Simulation summary

According to r2SCAN on HSE06 geometries, the complex formed by a Zr-on-Hf substitution and a C-on-O substitution (Zr<sub>Hf</sub>–C<sub>O</sub>) in ferroelectric orthorhombic HfO<sub>2</sub> (charge -1, spin 1/2, on the O site with 4 Hf at a mean 2.18 Å, about C1 symmetry, nucleus: Zr with 6 O at 2.05 to 2.29 Å and 1 C at 2.19 Å, part of the defect, 2.19 Å from the atom with the most spin) (remark: this charge is never the stable one; the electron may be partly the host's own) has a quadrupole interaction constant eQV_zz/h for zirconium-91 of -18.9 MHz and an integrated spin magnetization in the atom's Voronoi volume of 0.070 electrons.